Sn2 Sr1 Zn1 (space group #11) / DFT-r2SCAN / small-sphere absorption in water over the 400–700 nm range 13 μm²/μm³ / small-sphere absorption in water over the 700–1350 nm range 6.2 μm²/μm³
Al1 Ge1 V6 (space group #200) / DFT-r2SCAN / reflectivity at 450 nm 58 % / reflectivity at 550 nm 60 % / reflectivity at 633 nm 62 % / reflectivity at 650 nm 62 %